Computed values

When In_Al in corundum (Al2O3) (charge +1, spin 1/2, about C1 symmetry, nucleus: Al with 6 O at 1.82 to 1.96 Å, 1.95 Å from the atom with the most spin) is calculated with PBEsol on HSE06 geometries (remark: the sign means little, as η is near 1), the quadrupole coupling eQVzz/h of ²⁷Al is 3.17 MHz.
When interstitial N in wurtzite AlN in P63mc (charge +1, spin 1, about Cs symmetry, nucleus: Al with 4 N at 1.84 to 1.89 Å, 1.89 Å from the atom with the most spin, mean of 2 alike) is calculated with hybrid DFT (HSE06), the quadrupole coupling eQVzz/h of ²⁷Al is 13.2 MHz, the field-gradient asymmetry η is 0.18, the net spin on the atom (in its Voronoi cell) is 0.026 electrons, the net s spin on the atom (in its PAW sphere) is 0.005 electrons, the net p spin on the atom (in its PAW sphere) is 0.013 electrons and the net d spin on the atom (in its PAW sphere) is 0.010 electrons.